Computed values

formula  space group  functional  result
CaLa4Y  P4/mmm  r2SCAN  fractional change in magnetic moment per fractional change in volume 1.94; bulk modulus (K) 23.8 GPa
AuTaS2  P6_3/mmc  r2SCAN  distance between the nearest gold and sulfur atoms 2.33 Å; distance between the nearest tantalum and sulfur atoms 2.46 Å
Ag2BiAlSe4  Pmn21  r2SCAN+rVV10  mean net atomic charge of Ag from Bader analysis 0.33 e; mean net atomic charge of Bi from Bader analysis 1.13 e; mean net atomic charge of Al from Bader analysis 2.22 e; mean net atomic charge of Se from Bader analysis -1.00 e
KTlPdBr4  Pmmm  r2SCAN+rVV10 shifted to the HSE06 gap  n (E ∥ a, λ = 589 nm) 1.87; refractive index nb at 589 nm 2.17; refractive index along the c axis at 589 nm 2.20